Sb2Al2PAs3 (R3m) was studied in r2SCAN, where its crystal density equals 4.164 g/cm^3, its average distance from each atom to its closest neighbor equals 2.523 Å, its lattice parameter along the a axis equals 3.966 Å, its unit cell dimension c equals 48.59 Å and its mean bond length between the Sb site and its 4 nearest neighbours equals 2.859 Å.

AuCu6Zn (P4/mmm) was studied in HSE06 (remark: doubtful: it includes the strain energy of another functional's geometry), where its heat of formation equals -0.06 eV per atom.

Ti2Lu2O7 (C2/m) (uniaxial strain ε = +3% along [001]) was studied in r2SCAN+SOC, where its total energy per atom referenced to zero strain equals 5.115 meV per atom and its σ (uniaxial, tension positive) equals 3.940 GPa.

Within PBEsol, HgSn3Pb2Se6 (Cm) (remark: without LO-TO splitting) is found to have a highest Γ-point phonon frequency of 149 1/cm.

In2Cd2Zn3S8 (F222) was studied in PET-OMAD-S (machine-learned potential), where its G_Hill equals 21.71 GPa, its Young's modulus E in the Hill approximation equals 57.06 GPa, its maximum zone-centre vibrational frequency of the computational cell equals 325.2 1/cm, its mixing energy relative to Zn5In2S8 and Cd5In2S8 in the I-4m2 structure equals 6.320 meV per atom, its ν_VRH equals 0.314 and its longitudinal sound speed in the polycrystalline material equals 4.244 km s⁻¹.

Within PBEsol, VP (I41md) (remark: without LO-TO splitting) is found to have a highest Γ-point phonon frequency of 410 1/cm.

Pb2Cs2I3Cl2Br (Amm2) was studied in r2SCAN+SOC, where its heat of formation equals -1.46 eV per atom.

Li2HgSiS3Se (Cm) was studied in r2SCAN+D3(BJ)-ATM, where its static εr equals 10.4.

CoWP2 (P63/mmc) was studied in PBEsol, where its electrical resistivity at 300 K equals 26.1 μΩ-cm.

Within r2SCAN, CsBrF2 (Pnnm) (+1.5% (010) biaxial strain) is found to have a total energy per atom referenced to zero strain of 0.797 meV per atom and a mean in-plane stress σ∥ (positive = tensile) of 0.299 GPa.

Within PBEsol, Be2Si2P3As (C2) is found to have a heat of formation of -0.34 eV per atom.

Ba2GaBiO6 (Fm-3m) was studied in PBEsol (remark: without LO-TO splitting), where its highest Γ-point phonon frequency equals 656 1/cm.